When a surface Si atom (bonded to Si and 4 Ti, and to Ti of the adsorbate; level with the adsorbate-free surface's top heavy atom; one of 2 alike) beside intact adsorbed TiI4 on bare C54-phase TiSi2(001) (θ = 0.64 nm⁻²) is calculated with r²SCAN+rVV10 (remark: the thin slab distorts; the surface is metastable, as it has a lower form; partly dissociated, with a bond stretched by over 18%), the Si-Si bond distance is 2.48 angstrom, the Si-Ti bond length (min) is 2.56 angstrom, the distance from Si to its farthest bonded Ti neighbor is 2.82 angstrom and the length of the Si-Ti bond to the adsorbed species is 2.49 angstrom. When a surface Si atom (bonded to 2 Si and Ge, and to O of the adsorbate; 0.7 Å below the adsorbate-free surface's top heavy atom) beside intact adsorbed iPrOH on bare Si0.5Ge0.5(100), with buckled dimers (p(2×2)) (coverage 0.82 per nm²) is calculated with r²SCAN+rVV10 (remark: one random arrangement of the alloy), the Si-Si bond distance is 2.36 angstrom, the silicon–germanium bond length is 2.50 angstrom and the length of the Si-O bond to the adsorbed species is 1.89 angstrom.